DFT results

Measurements on PbSe (Fm-3m) find an electron affinity of 4.2 eV. We ran SCAN on the (001) surface plane of clausthalite (PbSe) (6.2 Å film) and found that its conduction band minimum below the vacuum level is 3.08 eV.
We ran revPBE+SOC on Ag on the Ni site in PtNiAl₄ intermetallic in No. 97 (25% Ag) and found that its density of states within about 0.4 eV of the Fermi energy is 0.418 states/eV per atom.